Simulation summary

one H atom on unsupported pristine monolayer MoS₂ in the 1H phase / RPBE-D3(0) on r²SCAN+rVV10 geometries (remark: r2SCAN+rVV10 missed the one such barrier measured; the atom probably desorbs more easily than it passes; partly strain, at r2SCAN+rVV10's lattice constant) / energy barrier from its landing spot through the sheet to the opposite side: 0.93 eV
one F atom on free-standing graphene with a six-atom hole (one ring) whose 6 rim atoms each carry one F / HSE06-D3(BJ) on r²SCAN+rVV10 geometries (remark: r2SCAN+rVV10 missed the one such barrier measured; the atom probably desorbs more easily than it passes; changing places with one of the sheet's atoms may be far easier; changing places with one of the sheet's atoms is probably far easier; partly strain, at r2SCAN+rVV10's lattice constant) / energy barrier from its landing spot through the sheet to the opposite side: 3.04 eV